* Ca2Pb3As3O12Br (P63/m): DFT-LDA CBM effective mass 0.98 m0
* ZnSiO3 (Ibam): DFT (PBEsol) (remark: doubtful: the cells may differ in a second way, such as a distortion that only some of them made, so their differences needn't come from the stated change) CBM effective mass 0.46 m0
* monoclinic ordered MoSe0.5Te1.5 (Cm), isolated sheet, layer count 2: HSE06 hybrid DFT CBM effective mass 0.62 m0
* orthorhombic Mg2AgGaSe2S2 (Fmm2): r²SCAN+rVV10 CBM effective mass 0.21 m0
* monoclinic LaCuO3 (P21/c): r2SCAN meta-GGA (remark: doubtful) CBM effective mass 4.22 m0
* monoclinic Mg4W3TeO16 (C2): BEEF-vdW CBM effective mass 1.67 m0
* monoclinic Zn2ZrSn3O10 (Cm): BLYP CBM effective mass 0.31 m0
* trigonal CdI2 (P-3m1), isolated sheet, layer count 3: r²SCAN+D3(BJ) CBM effective mass 0.45 m0
* TaV5N10 (Cm): rMS-RPBEl (remark: doubtful) CBM effective mass 0.51 m0
* triclinic NiCO5 (P1): r²SCAN+rVV10 (remark: doubtful: the run may have ended in a false, metastable or unconverged electronic or spin state) CBM effective mass 4.43 m0
* rhombohedral NaAgF2 (R-3m): DFT (PBEsol) CBM effective mass 0.93 m0
* SnTeO5 (C2/c): DFT (PBEsol) CBM effective mass 0.42 m0
* monoclinic InGaSSe (Cm), isolated sheet, layer count 3: r²SCAN+D3(BJ) CBM effective mass 0.38 m0
* RbNa2Au3Bi2 (R-3m): r2SCAN meta-GGA CBM effective mass 0.09 m0
* tetragonal Bi2O2BrI (P4mm), isolated sheet, 1-layer: rVV10 CBM effective mass 0.21 m0
* rhombohedral PbCdSTe (R3m): AM05 (remark: doubtful: the gap is so narrow that the bands may be inverted) CBM effective mass 0.18 m0